DFT (r2SCAN) predicts that CoFe<sub>2</sub>Sn (F-43m, no. 216) has an incompressibility of 154 GPa.
r²SCAN+U gives HfO<sub>4</sub>V (C2/m, no. 12) an incompressibility of 152 GPa.
DFT (r2SCAN) gives Co<sub>19</sub>P<sub>12</sub>Zr<sub>5</sub> (P-62m, no. 189) an incompressibility of 224 GPa.
DFT (r2SCAN) gives Gd<sub>3</sub>O<sub>7</sub>Sb (Cmcm, no. 63) an incompressibility of 165 GPa.